Within r2SCAN, MgGa3Al [Cmce] is found to have a Ga 4s PDOS per atom integrated over occupied states of 1.2, a centre of gravity of the occupied Ga 4s states with respect to the Fermi energy of -5.87 eV, a Ga 4p PDOS per atom integrated over occupied states of 2.2, a centre of gravity of the occupied Ga 4p states with respect to the Fermi energy of -3.70 eV, an Al 3p PDOS per atom integrated over occupied states of 2.1 and a centre of gravity of the occupied Al 3p states with respect to the Fermi energy of -4.16 eV.
Within r2SCAN, Mg3CuGa3Ge2 [P-62m] is found to have a Cu 3d PDOS per atom integrated over occupied states of 9.7, a centre of gravity of the occupied Cu 3d states with respect to the Fermi energy of -3.91 eV, a Ga 4s PDOS per atom integrated over occupied states of 1.3, a centre of gravity of the occupied Ga 4s states with respect to the Fermi energy of -6.60 eV, a Ga 4p PDOS per atom integrated over occupied states of 2.6 and a centre of gravity of the occupied Ga 4p states with respect to the Fermi energy of -4.16 eV.
Within r2SCAN, La2InRhO6 [P21/c] is found to have a La 5d PDOS per atom integrated over occupied states of 1.1, a lanthanum 5d band centre (filled states only, valence band top at zero) of -3.83 eV, a La 4f PDOS per atom integrated over occupied states of 0.2, a lanthanum 4f band centre (filled states only, valence band top at zero) of -2.85 eV, an In 5s PDOS per atom integrated over occupied states of 0.5 and an indium 5s band centre (filled states only, valence band top at zero) of -6.52 eV.
Within r2SCAN, YNi5Sn2 [Immm] is found to have an Y 4d PDOS per atom integrated over occupied states of 2.1, a centre of gravity of the occupied Y 4d states with respect to the Fermi energy of -2.43 eV, a Ni 3d PDOS per atom integrated over occupied states of 8.9, a centre of gravity of the occupied Ni 3d states with respect to the Fermi energy of -1.76 eV, a Sn 5s PDOS per atom integrated over occupied states of 1.5 and a centre of gravity of the occupied Sn 5s states with respect to the Fermi energy of -8.00 eV.
Ag4Zn2Ga5 [C2/m] was studied in r2SCAN, where its Ga 4p PDOS per atom integrated over occupied states equals 2.3 and its centre of gravity of the occupied Ga 4p states with respect to the Fermi energy equals -4.07 eV.
Within r2SCAN, In5Sn2 [C2/m] is found to have a Sn 5p PDOS per atom integrated over occupied states of 2.3 and a centre of gravity of the occupied Sn 5p states with respect to the Fermi energy of -3.01 eV.
Within r2SCAN+rVV10, C6H4CuN4O2 [P212121] is found to have a Cu 3d PDOS per atom integrated over occupied states of 9.3, a copper 3d band centre (filled states only, valence band top at zero) of -2.30 eV, a C 2p PDOS per atom integrated over occupied states of 2.5, a carbon 2p band centre (filled states only, valence band top at zero) of -5.51 eV, an O 2p PDOS per atom integrated over occupied states of 4.7 and an oxygen 2p band centre (filled states only, valence band top at zero) of -4.36 eV.
Within r2SCAN+rVV10, La2YAuTe5 [Cmc21] is found to have a La 5d PDOS per atom integrated over occupied states of 1.9, a La 4f PDOS per atom integrated over occupied states of 0.2, a lanthanum 4f band centre (filled states only, valence band top at zero) of -2.08 eV, an Y 4d PDOS per atom integrated over occupied states of 2.0, an Au 5d PDOS per atom integrated over occupied states of 9.7 and a gold 5d band centre (filled states only, valence band top at zero) of -4.58 eV.